DFT results

formula; system; method; remark; Bader charge of the reacting Cl at the TS [e]
Ru(10-10) with 1.1 Cl per nm² on its terrace; etch step *RuCl + *Cl → RuCl2(g) (the Ru is an adatom, and takes Cl from the terrace), 0.92 nm² cell; r2SCAN+rVV10; "r2SCAN+rVV10's magnetism here may be an artefact; the saddle may be that of another motion"; -0.52